Simulation summary

With HSE06 on r²SCAN+rVV10 geometries, we obtain for a Pca2_1 Hf0.5Zr0.5O2 (011) slab in vacuum (8 cation layers) (polar axis c, Hf and Zr in alternate planes, with 1 × (O replaced by N on the positive face and H⁺ added on the negative face) per 37 Å² cell) (remark: not checked against measurements; rough, as the bare film leaves this phase) a reaction energy per pair of surface charges added to the bare film, consuming NH3 and releasing H2O (negative = favorable) of 2.318 eV. Calculations on a Pca2_1 HfO2 (001) slab in vacuum (6 cation layers) (bulk P ∥ c, 1 HCl/face taken up in a 26 Å² cell, P+ and P− faces as cut) with HSE06 on r²SCAN+rVV10 geometries (remark: not checked against measurements; the film left that phase as it relaxed, and what it became depends on the search; rough, as the bare film leaves this phase) yield a mean HCl uptake energy per molecule, relative to the adsorbate-free film (negative if downhill) of -1.815 eV. Calculations on a free-standing (001) film of 6 cation layers cut from polar orthorhombic (Pca21) ZrO2 (polar axis c, at -3% biaxial strain, with 1 × (OH⁻ added on the positive face and H⁺ added on the negative face) per 25 Å² cell) with r²SCAN+rVV10 (remark: not checked against measurements; rough, as the bare film leaves this phase) yield an E(products) − E(reactants) per pair of charges put on the faces when the bare slab takes up H2O of -0.421 eV.